DFT results

Rh(CH3NC(CH3)NCH2)(CO)2 adsorbed on Rh(111) precovered with 23.5 B per nm², 1.57 nm² cell / rev-vdW-DF2 (remark: the surface itself rearranges; the layer rearranges into a lower form than its reference; an adsorbed state may be short-lived; the search may have missed a lower arrangement of the layer) / closest Rh(ads)–B(surf) contact 2.25 angstrom / closest C(ads)–B(surf) contact 1.64 angstrom / closest N(ads)–B(surf) contact 1.49 angstrom / maximum C-N bond length within the adsorbate 1.47 angstrom / C–C bond distance in the adsorbate 1.51 angstrom / intra-adsorbate Rh–N bond length 2.19 angstrom